Mg$_{2}$SrH$_{6}$ (P4/mmm)
functional: HISS
calculated largest gap near E$_{F}$: 4.264 eV
calculated energy separation between the highest filled and lowest empty states: 4.264 eV

MgFe2P2O8 (P1), neutral Mg interstitial, 26-atom cell
functional: r2SCAN meta-GGA
net spin magnetisation per cell: 14 μB
largest single-site spin moment (m$_{max}$): 3.489 μB